First-principles data

Task: estimate the r2SCAN with HSE06 band edges result for Ce on Mg's site in MgZnO2 (Pmc21) (an ordered alloy, with the pure elements as reservoirs) (remark: an unsure finite-size correction; not checked against measurements).
Answer: E_form (EF at midgap) -1.80 eV and q minimizing the formation energy E_f(q) at EF = Eg/2 above the VBM 2 e

Task: estimate the HSE06 result for P at the Si position neighboring a Hf vacancy in HfSiO4 (hafnium silicate) (I41/amd) (charge 0, spin 1/2, about C1 symmetry, nucleus: Si with 4 O at 1.61 to 1.70 Å, 1.7 Å from the atom with the most spin) (remark: this charge is never the stable one; the isotropic part lacks core polarization).
Answer: ²⁹Si A-tensor principal component of least magnitude 30.9 MHz, ²⁹Si A-tensor principal component of second-largest magnitude 33.6 MHz and largest-magnitude principal component of A(²⁹Si) 34.3 MHz

Task: estimate the r2SCAN-D4/SMD//B3LYP-D4 result for the aqueous cleavage of the Si-N bond of Si(NH2)2(OH)-NHSiH3 (a cluster model of silicon nitride) by F⁻ (1 further explicit water, etchant at 1 mol/L, associative path) (remark: this method missed its lab check; in ωB97M-V/SMD it lies below a neighboring minimum, so is no barrier from that side; with so few waters the separated reactants lie too high, so the etchant seems too reactive).
Answer: ΔG(TS3, Si–N cleavage + H transfer) vs. separated reactants at 25 °C 35.0 kJ/mol

Q: What does r2SCAN+rVV10//rev-vdW-DF2 give for SiI3OCH3(a) → SiI2OCH3(a) + I(a) on the Si-terminated (10-12) face of NbSi2 (remark: the same calculation in rev-vdW-DF2 missed its lab check; further bonds break past the saddle)?
A: The activation barrier relative to the adsorbed reactant is 0.20 eV and the apparent activation energy relative to the gas-phase reactant is -0.61 eV.

Q: What does harmonic transition-state theory on r2SCAN+rVV10//rev-vdW-DF2 give for the reaction Mo(PhMe)* → Mo* + PhMe* on Mo(110) (remark: the same calculation in rev-vdW-DF2 missed its lab check on barriers; an adsorbate's ring lies on the surface, and has nearly left its metal)?
A: The log10 of the forward rate constant in s⁻¹ at 200 °C is 7.9, the log10 of the forward rate constant in s⁻¹ at 300 °C is 8.8 and the log10 of the forward rate constant in s⁻¹ at 400 °C is 9.5.

Q: What does r2SCAN on HSE06 geometries give for Li at the Al position neighboring Li at the Al position in AlN (aluminum nitride) (charge -1, spin 1/2, about C1 symmetry, nucleus: N with 4 Al at 1.89 to 1.90 Å, 2.83 Å from the atom with the most spin) (remark: the ground state is unsure; in a test radical the isotropic part was over 25% off the all-electron value)?
A: The a_iso(¹⁴N) is 6.29 MHz and the dipolar hyperfine coupling T of ¹⁴N (A∥ = A_iso + 2T) is 1.67 MHz.

Task: estimate the r2SCAN+rVV10 on rev-vdW-DF2 geometries result for an ordered monolayer of the carboxylic acid C13H26O2 (R-COOH → RCOO* + H*, R = dodecyl, H* on a surface anion) on bare rutile TiO2(110) (packing density 3.49 molecules/nm², 2 per supercell) (remark: not checked against measurements; sensitive to the slab's thickness).
Answer: reaction energy per molecule relative to the uncoated surface and gas-phase molecules (negative = favorable) -2.69 eV

Q: What does HSE06 on r2SCAN geometries give for InGaZnO4 (space group R3m) doped with 1.4×10²¹ cm⁻³ Nb on 11.1% of the In sites (crystalline, separate Ga and Zn layers, periodic dopants (q = 0, site sym. m), undoped r2SCAN cell, w/o SOC) (remark: not checked against measurements; another form is close in energy, and other methods may prefer it; unreliable, as the coarse k-mesh may polarize the carriers falsely)?
A: The minority-minus-majority spin splitting of the valence band maximum (VBM) is 0.001 eV and the exchange splitting of the conduction band minimum (minority minus majority spin) is -0.055 eV.

Q: What does DD-r2SCAN give for Ge at the Al position neighboring an O interstitial in alpha-alumina (R-3c) (most stable geometry for each charge state) (remark: not checked against measurements)?
A: The (3−/−) defect level above the top of the valence band is 7.44 eV, the pressure coefficient of the energy separation from the VBM up to the (-1/-3) level is 45 meV/GPa and the pressure coefficient of the depth of the (-1/-3) charge transition level below the conduction band edge is 5 meV/GPa.

Q: What does PBEsol give for a kink in a densely packed, square-faceted step of type A on the (111) facet of Ir (iridium) (Fm-3m) (calculated on vicinal (15 13 23) with 8.9 Å wide terraces and a kink–kink distance of 12.2 Å, no reconstruction)?
A: The relaxation-induced lowering of the kink energy εk is 85 meV and the additional missing neighbours per kink compared with the unkinked step (within 3.25 Å) is 1.

Task: estimate the one-shot HSE06 on r2SCAN+rVV10 orbitals and geometries result for a free-standing (111) slab of polar orthorhombic (Pca21) Hf0.5Zr0.5O2 with 3 cation layers (c-axis polarization, alternating hafnium and zirconium planes, uptake of 4 H2O per face, negative face gaining 1 H⁺ from the positive face, both per 45 Å² cell) (remark: not checked against measurements; some molecules are loosely bound and turn easily; sensitive to the arrangement of H; the k-mesh can miss a band edge).
Answer: bulk-referenced electron affinity (negative polarization face) 0.30 eV

Q: What does G0W0@ωB97X-D3(BJ)//ωB97X-D3(BJ) give for gaseous FSO3H (name: fluorosulfonic acid)?
A: The binding energy of occupied level 7 counted down from the HOMO, degenerate levels counted once is 17.1 eV, the binding energy of occupied level 8 counted down from the HOMO, degenerate levels counted once is 18.0 eV and the binding energy of occupied level 9 counted down from the HOMO, degenerate levels counted once is 18.9 eV.